- ordered Hf0.5Ti1.5N (Amm2, no. 38), (010) plane strained biaxially by +0.5%: PBEsol mean atomic volume 12.9 Å³/atom
- As3O14PSi2 (P1, no. 1), (001) plane strained biaxially by -1%: PET-OMAD-S (machine-learned potential) mean atomic volume 10.4 Å³/atom
- Ca5OS4 (I4/mmm): MACE-MPA-0 (machine-learned potential) ΔH_f -2.24 eV atom⁻¹
- Na9Ga4 (Cmcm): PET-OMat-S (machine-learned potential) bulk modulus 15 GPa